DFT results

1. the reaction NiCl2* → NiCl* + Cl* on Al/Ni-terminated NiAl(110) precovered with 22.4 Ni per nm², 0.94 nm² cell: harmonic transition-state theory on RPBE//rev-vdW-DF2 (remark: the surface itself rearranges; the layer rearranges into a higher form than its reference, and a lower one may exist; an adsorbed state may be short-lived; the layer rearranges into a lower form than its reference; the saddle has no imaginary mode on a rigid slab; the program warned about an electronic state; the saddle is mainly another motion than the bond's breaking) lg(k_rev/s⁻¹) at 300 °C, site-normalised, unit coverages 0.5
2. bare (0001) face of low quartz (SiO₂) terminated by siloxane groups, reaction SiH2(NEt2)2 → SiH2(NEt2)* + NEt2* (dissociative adsorption), A_cell = 1.44 nm²: r²SCAN+rVV10 (remark: the saddle may be that of another motion; so low a frequency is only rough) transition-state ν_imag (lower bound) 34 cm⁻¹
3. Si-I, point defect Cl_{Si}, charge 0, spin 1/2, about C1 symmetry, nucleus: Cl with 1 Si at 2.15 Å, part of the defect, 3.02 Å from the atom with the most spin: PBEsol on HSE06 geometries (remark: may be spin-contaminated) quadrupolar coupling constant C_Q of chlorine-35 -26.7 MHz, Voronoi spin population of the atom 0.038 electrons
4. zircon (ZrSiO₄), point defect P_{Si}, total magnetization (μB): 1 for q = -2, 0 for q = -3, metastable minimum for q = -2: DFT (r2SCAN) (remark: it has rearranged away from the named sites; one charge is never the lowest (negative U); such barriers missed their lab check, and real ones can be far lower) ΔE_b for electron capture, q = -2 (classical, from potential energy curves along the configuration coordinate) 0.04 eV, Marcus barrier for electron capture in charge state -2 0.02 eV, Marcus barrier for hole capture in charge state -3 1.39 eV
5. Ga-Zn-O in the amorphous phase (Ga:Zn at. ratio 2:1), 10 O atoms (those within 4 Å of the defect) at an O vacancy holding one H (charge +1; as H on metal; the missing O was bonded to 2 Ga and 1 Zn; nearest metals Ga at 1.6 Å, Zn at 1.9 Å, Ga at 2.1 Å, Zn at 3.4 Å and Zn at 3.7 Å): DFT (r2SCAN) (remark: not checked against measurements; a learned potential made the glass; without the cell's charged background, about 0.2 eV higher per unit of positive charge) mean initial-state O 1s core-level shift (CLS) in binding energy vs. the same atoms without the defect -0.24 eV
6. CHOH adsorbed on Ru(10-15) precovered with 8.9 CO per nm², 1.35 nm² cell: optB88-vdW//rev-vdW-DF2 (remark: the same calculation in rev-vdW-DF2 missed its lab check on clean surfaces; the search may have missed a lower arrangement of the layer) formation energy relative to CH₄(g), H₂O(g) and H₂(g) 1.35 eV, shift in adsorption energy vs. the clean surface (positive if weaker) 0.50 eV
7. a-Si₃N₄ with 4.3 NH₂ sites and 4.3 NH sites per nm² of surface, Si atom (in a molecule with no bond to the surface; bonded to N and 3 C) of intact adsorbed SiMe3(NMe2), surface concentration Γ = 0.86 nm⁻²: r²SCAN on r²SCAN+rVV10 geometries (remark: one small patch, and a learned potential made the glass; the surface is metastable, as it has a lower form) Bader atomic charge q(Si) in the electronic ground state 2.86 e, Bader charge of Si with the core hole (hole charge included) 2.10 e, adsorbate's uptake of Bader electrons in response to core ionisation (overstates the charge transfer) 0.06
8. single Ni adatom at an A step (with a square microfacet) of Mg(0001): r²SCAN+rVV10 (remark: this method missed its lab check on barriers; the adatom is metastable, as it's lower once it enters or rearranges the surface; it may sink or react before it hops) upper-terrace surface diffusion activation energy, hop mechanism 0.120 eV, hopping activation energy along the base of the step 0.766 eV, activation energy for hopping down over the step edge, starting at the upper edge 0.694 eV, step-edge (Ehrlich–Schwoebel) barrier for interlayer hopping, descent saddle minus terrace saddle 0.475 eV, activation energy for step descent via the exchange mechanism, starting at the upper edge 0.001 eV, Ehrlich–Schwöbel barrier via atomic exchange (saddle-point energy at the step minus that on the terrace) -0.219 eV
9. Ge (Fd3̄m, #227), ordered substitutional alloy with O occupying 1/16 of the Ge sites, charge-neutral Ge₁₅O supercell, space group Imm2, sheared along [112̄] on the (111) plane, all other stresses zero: DFT (r2SCAN) (remark: the cell distorts with no load, and only one orientation of that was followed; on a coarse k-mesh that may miss the band edges) band gap at the r2SCAN peak stress (highest occupied to lowest unoccupied level, zero if the solute adds carriers) 0.00 eV
10. monoclinic HfO₂, (Zr_{Hf}–La_{Hf}) defect complex, μ_tot(q = +2) = 3 μB, μ_tot(q = +1) = 2 μB: DD-r²SCAN (remark: the host also self-traps holes; from an extrapolated curve; such barriers missed their lab check, and real ones can be far lower) classical hole capture barrier at charge +1 from the configuration coordinate diagram 0.04 eV, Marcus barrier for hole capture in charge state +1 0.05 eV
11. outward F diffusion at Al₃Ti(110) (Al-terminated), 1.4 F/nm², most stable site at 2.15–5 Å depth → most stable site at depth ≤ 2.15 Å: RPBE + harmonic transition-state theory on rescaled rev-vdW-DF2 geometries and vibrations (remark: not checked against measurements; almost no barrier, so only a formal rate) log₁₀(k/s⁻¹) at 200 °C 12.8, log₁₀(k/s⁻¹) at 300 °C 12.8, log₁₀(k/s⁻¹) at 400 °C 12.8
12. 4H-SiC, point defect Al_{C}, k configuration on the C sublattice, M(q = +5) = 0 μ_B, M(q = +4) = 1 μ_B: DFT (r2SCAN) (remark: it has rearranged away from the named sites; an unsure charge correction; one charge would lose its carrier to a band; such energies were too low in their lab check) vertical optical emission energy, conduction band to defect, charge +5 before capture 2.54 eV, vertical absorption energy for exciting a valence band electron to the defect at charge +5 0.07 eV